PBEsol on r²SCAN+rVV10 geometries predicts that a free-standing (010) film of 6 cation layers cut from antipolar orthorhombic (Pbca) ZrO2 (indexed on a 10.1 × 5.3 × 5.1 Å cell, with 5 H2O taken up on each face per 51 Å² cell) (remark: not checked against measurements) has an E − E_ref (ref.: bulk monoclinic P21/c with isolated H2O at 0 K) of -40.3 meV per cation and an energy of the parent bulk crystal relative to the bulk monoclinic (P21/c) phase of 41.0 meV per cation.
PBEsol on r²SCAN+rVV10 geometries predicts that a free-standing (010) film of 6 cation layers cut from monoclinic (P21/c) Hf0.5Zr0.5O2 (Hf and Zr in alternate planes, with 4 H2O taken up on each face per 27 Å² cell) (remark: not checked against measurements) has an E − E_ref (ref.: bulk monoclinic P21/c with isolated H2O at 0 K) of -308.7 meV per cation.
LDA on r²SCAN+rVV10 geometries predicts that a free-standing HfO2 slab (parent phase: monoclinic P21/c, orientation: (010), cation layers: 6) (adsorbate density 3 H2O/26 Å² on each face) (remark: not checked against measurements) has an E − E_ref (ref.: bulk monoclinic P21/c with isolated H2O at 0 K) of -308.3 meV per cation.